Simulation summary

CaPt2Ge (Cmcm) was studied in DFT (r2SCAN), where its spectral reflectance R(λ) at 450 nm equals 52 %, its spectral reflectance R(λ) at 550 nm equals 51 %, its spectral reflectance R(λ) at 633 nm equals 53 % and its spectral reflectance R(λ) at 650 nm equals 54 %.
Within DFT (r2SCAN), HfFeNi4 (F-43m) is found to have a reflection dip wavelength λ_dip of 440 nm and a minimum reflectance of the dip of 49 %.
KTl₂VF₆ (P2₁/c) was studied in hybrid DFT (HSE06), where its maximum absolute site-projected moment within V spheres equals 1.54 Bohr magnetons.
Ag5SbO4 (C2/m) was studied in DFT (r2SCAN), where its modulus of rigidity equals 19.0 GPa, its Young's modulus (Y) equals 53.8 GPa, its Poisson ratio equals 0.41, its calculated density equals 8.49 g/cm³, its K equals 102 GPa and its universal elastic anisotropy (AU) equals 8.4.
Within DFT (r2SCAN), La3Mg3Ir2Pt (P-62m) is found to have a minimum magnesium–platinum bond distance d_min of 2.73 angstrom, a minimum magnesium–iridium bond distance d_min of 2.95 angstrom and a minimum lanthanum–iridium bond distance d_min of 3.06 angstrom.
TlAgBiCl₆ (C2) was studied in r2SCAN+rVV10, where its formation energy per atom equals -1.0 eV per atom.
BaCdSn₂F₈ (P2/m) was studied in r2SCAN+rVV10, where its mean atoms-in-molecules (AIM) basin volume for Ba equals 23.5 Å³, its mean atoms-in-molecules (AIM) basin volume for Cd equals 14.6 Å³, its mean atoms-in-molecules (AIM) basin volume for Sn equals 21.3 Å³ and its mean atoms-in-molecules (AIM) basin volume for F equals 14.4 Å³.
Within DFT (r2SCAN), NbN (I4₁md) is found to have an effective mass of electrons of 0.53 m_e.
Within DFT (r2SCAN), AgAu7Zn2 (I4/mmm) is found to have a real part of the relative permittivity at 633 nm of -19 and an imaginary part of the dielectric function at 633 nm of 7.8.
orthorhombic ZrRuP was studied in DFT (r2SCAN), where its imaginary part of the dielectric constant due to interband transitions at 0.5 eV equals 26, its imaginary part of the dielectric constant due to interband transitions at 0.75 eV equals 16, its imaginary part of the dielectric constant due to interband transitions at 1 eV equals 13, its imaginary part of the dielectric constant due to interband transitions at 1.25 eV equals 24, its imaginary part of the dielectric constant due to interband transitions at 1.5 eV equals 30 and its imaginary part of the dielectric constant due to interband transitions at 2 eV equals 25.
C₁₀H₅N₃O₂ (Pna2₁) was studied in r2SCAN+rVV10, where its cell volume per atom equals 10 Å³ per atom.
Hf₃Fe₈Ga (R3m) was studied in DFT (r2SCAN), where its magnetisation μ0M equals 1.06 T and its DOS spin polarization at EF equals -13 %.